Task: estimate the r²SCAN result for NiAs-type BaO (under uniaxial strain of -2.4% in the [1-100] direction).
Answer: elastic strain energy 2.775 meV per atom and uniaxial stress (+ tensile, − compressive) -1.768 GPa